Computed values

At the DFT-PBEsol level, thortveitite-type cadmium pyroarsenate (110) (16.7 Å film) shows a calculated smallest direct gap of 1.818 eV.